{"formula": "Rb2KI3Br6", "sg": "C2/m", "xc": "hybrid DFT (HSE06)", "calculated smallest direct gap [eV]": 2.944}
{"formula": "PdPt5", "sg": "C2/m", "case": "-1.5% uniaxial strain along [010]", "xc": "CHGNet 0.3.0 (machine-learned potential)", "energy relative to the unstrained cell [meV/atom]": 1.013, "uniaxial stress, positive in tension [GPa]": -1.370}
{"formula": "tetragonal B1 Cu2 In1 S4", "sg": "I-4", "xc": "GW (G0W0 from HSE06)", "calculated band gap [eV]": 2.34}
{"formula": "tetragonal Al2 Pt1 Ti1", "sg": "P4/mmm", "xc": "DFT (r2SCAN)", "density of states within about 0.2 eV of the Fermi level [states/eV per atom]": 0.337, "mean Fermi velocity [10⁵ m/s]": 4.417}
{"formula": "cubic lanthanum hexaboride (LaB6)", "sg": "Pm-3m", "measured": "Young's modulus = 478.56 GPa (293 K), C11 = 453.3 GPa (single crystal, 300 K, sound velocity), C12 = 18 GPa (single crystal, 200 K, ultrasonic), C44 = 84 GPa (single crystal, 200 K, ultrasonic)", "xc": "DFT-PBEsol", "density of states within about 0.2 eV of the Fermi level [states/eV per atom]": 0.128, "shear modulus (Hill average) [GPa]": 132.7, "Young's modulus (Hill average) [GPa]": 319.8, "elastic constant C11 [GPa]": 489.8, "elastic constant C12 [GPa]": 25.87, "elastic constant C44 [GPa]": 89.69}
{"formula": "BaCo3Ni2", "sg": "P6/mmm", "case": "on the lattice of BaRh3Ni2", "xc": "DFT-PBEsol", "density of states within about 0.2 eV of the Fermi level [states/eV per atom]": 1.719, "spin polarisation near the Fermi level [%]": -85.74, "largest spin moment on one atom [μB]": 1.711}
{"formula": "tetragonal Cu3 Zn4", "sg": "I4/mmm", "xc": "AM05", "density of states within about 0.2 eV of the Fermi level [states/eV per atom]": 0.222}
{"formula": "Ta3Sn", "sg": "Pm-3n", "xc": "HSE03", "density of states within about 0.2 eV of the Fermi level [states/eV per atom]": 0.870}
{"formula": "trigonal S6 Sn2 Te1", "sg": "P-31m", "xc": "r2SCAN+D3(BJ)", "hole mass (harmonic mean over directions) [m_e]": 1.377, "shear modulus (Hill average) [GPa]": 19.34, "Young's modulus (Hill average) [GPa]": 48.61, "elastic constant C11 [GPa]": 115.3, "elastic constant C12 [GPa]": 36.68}
{"formula": "orthorhombic As1 Ir1 Te1", "sg": "Pca2_1", "case": "-1.5% [010] uniaxial strain", "xc": "mBJ", "calculated band gap [eV]": 1.01}
{"formula": "rhombohedral Cl3 Ge1 H4 N1", "sg": "R3", "case": "keeping the H4SnNCl3 lattice", "xc": "rev-vdW-DF2", "shear modulus (Hill average) [GPa]": 4.11, "Young's modulus (Hill average) [GPa]": 9.89, "elastic constant C11 [GPa]": 14.96, "elastic constant C12 [GPa]": 5.92, "elastic constant C13 [GPa]": 2.30}
{"formula": "tetragonal Ba1 Si1 Zn3", "sg": "P4/nmm", "xc": "DFT-PBEsol", "elastic constant C33 [GPa]": 75.84, "elastic constant C44 [GPa]": 45.67, "Poisson's ratio (Hill average)": 0.244, "longitudinal speed of sound in a polycrystal [km/s]": 4.187, "transverse speed of sound in a polycrystal [km/s]": 2.437, "elastic Debye temperature [K]": 294.7}
{"formula": "Hf6VSb2", "sg": "P-62m", "xc": "LAK", "density of states within about 0.2 eV of the Fermi level [states/eV per atom]": 0.707}
{"formula": "cubic silver(I) phosphide (Ag3P)", "sg": "Pm-3m", "xc": "MACE-MPA-0 (machine-learned potential)", "elastic constant C11 [GPa]": 126.2, "elastic constant C12 [GPa]": 5.91, "elastic constant C44 [GPa]": -3.59}
{"formula": "trigonal As1 B2 In4 P5", "sg": "P3m1", "xc": "DFT (r2SCAN)", "density [g/cm³]": 4.595, "mean distance to the nearest neighbour [Å]": 2.293, "lattice constant a [Å]": 3.895, "lattice constant c [Å]": 19.55, "mean distance from the B site to its 4 nearest neighbours [Å]": 2.243}
{"formula": "Be2SnGeBi4", "sg": "I-4", "xc": "MACE-MPA-0 (machine-learned potential)", "bulk modulus [GPa]": 43}
{"formula": "Cs2Se5", "sg": "C2/m", "xc": "DFT (r2SCAN)", "volume [Å³/atom]": 35.1}
{"formula": "rhombohedral ordered Zr0.5Ti0.5PdSi", "sg": "R3m", "xc": "hybrid DFT (HSE06)", "calculated smallest direct gap [eV]": 1.692, "median energy of the optical transitions [eV]": 3.535}
{"formula": "monoclinic Ag4 Co3 Cu1", "sg": "P2/m", "xc": "MS1", "magnetic moment [μB/atom]": 0.77}
{"formula": "tetragonal Al5 Cu2 Ni2 Rh1", "sg": "P4mm", "case": "(001)-plane biaxial strain: +1%", "xc": "OFR2", "calculated band gap [eV]": 0.00}
{"formula": "Pb6SnSTe6", "sg": "R3m", "xc": "GFN1-xTB (tight binding)", "volume [Å³/atom]": 28.3}
{"formula": "Y3RuGa3Ge2", "sg": "P-62m", "xc": "optB88-vdW", "volume [Å³/atom]": 20.2}
{"formula": "tetragonal Cd4 Li3 Mg1", "sg": "P-4m2", "xc": "DFT (r2SCAN)", "formation energy [eV/atom]": -0.25}
{"formula": "tetragonal O1 Y2", "sg": "I4_1/amd", "xc": "DFT-PBEsol", "formation energy [eV/atom]": -2.00}